Crystal & Space group & Functional & E$_{mix}$ (ref. HfZrMoIr and HfZrWIr, both F$\bar{4}$3m) [meV atom⁻¹] \\
\hline
ordered HfZrMo$_{0.5}$W$_{0.5}$Ir & P$\bar{4}$m2, tetragonal & RPA@r²SCAN & -3.947 \\